According to r²SCAN+rVV10//rev-vdW-DF2, the decomposition of surface-bound N$_2$H$_4$ to surface-bound NH$_2$NH and H on Mo(110) with 1.7 coadsorbed (CH$_3$)$_3$CN per nm² (1.75 nm² surface supercell) (remark: not checked against measurements) has a reaction energy for separately adsorbed reactants and products of -1.45 eV. According to rev-vdW-DF2, the reaction CH2OH* → CH2* + OH* on N-terminated ε-TaN(10-11) (remark: not checked against measurements) has a reaction energy for separately adsorbed reactants and products of -2.12 eV. At the optB88-vdW//rev-vdW-DF2 level, the reaction cyclo[CH(SiCl3)CHCHCHCH]* → cyclo[CH(SiCl2)CHCHCHCH]* + Cl* on Si-terminated TiSi(210) (axes b < c < a) (remark: not checked against measurements) shows a reaction energy for separately adsorbed reactants and products of -1.61 eV. According to RPBE//r²SCAN+rVV10, the reaction O-Zr(C5H5)(NMe2)2* + O3 → O-Zr(NMe2)2(C5H5O3)* (oxidant's insertion; following O-H* + ZrCp(NMe2)3 → O-Zr(C5H5)(NMe2)2* + HNMe2; the grafted Zr is bonded to one O of the surface) on α-cristobalite SiO$_2$(101) with 4.9 single Si-OH groups per nm² (surface cell area 1.63 nm²) (remark: not checked against measurements) has a ΔE$_{rxn}$ from the separated reactants to the product of 0.01 eV. At the RPBE//rev-vdW-DF2 level, splitting of RuH(PF$_3$)$_3$* into co-products RuH(PF$_3$)$_2$* and PF$_3$* on the (0001) face of ruthenium (remark: this method puts whole depositions too far uphill; a bond is so stretched that an adsorbate may be little more than its pieces; a ligand is bound by another atom than usual) shows a reaction energy for separately adsorbed reactants and products of -0.04 eV. At the rev-vdW-DF2//r²SCAN+rVV10 level, the reaction [C6H6N]* + Ru(tmm)(CO)3 → [C6H6N]Ru(tmm)(CO)2* + CO (Ru(tmm)(CO)3 = tricarbonyl(trimethylenemethane)ruthenium) at a full inhibitor layer of aniline (bound by aniline + OH* → C6H6N* + H2O; 3.9 per nm²), less one molecule per cell, on amorphous Ta$_2$O$_5$ film surface with an areal OH density of 4.7/nm² (1.27 nm² surface unit cell) (remark: not checked against measurements; one patch of a glass that a learned potential made; the slab has a lower form) shows a ΔE, separated reactants → adsorbed products of 1.61 eV and an overall reaction energy, separated reactants to separated products of 1.72 eV. At the rev-vdW-DF2//r²SCAN+rVV10 level, the reaction MoCp2H2 → MoH2(C5H5)* + C5H5* (MoCp2H2 = bis(cyclopentadienyl)dihydridomolybdenum) at a full inhibitor layer of bis(dimethylamino)dimethylsilane (bound by SiMe2(NMe2)2 → SiC4H12N* + C2H6N*; 1.1 per nm²), less one molecule per cell, on bare TiN(100) surface (1.78 nm² surface unit cell) (remark: not checked against measurements) shows a ΔE, separated reactants → adsorbed products of -1.92 eV. According to RPBE//rev-vdW-DF2, the bond scission of adsorbed CF$_3$C(O)CC(O)CF$_2$O that gives CF$_2$C(O)CC(CF$_3$)O* and O* on copper (111) (remark: not checked against measurements) has a reaction energy for separately adsorbed reactants and products of 1.24 eV.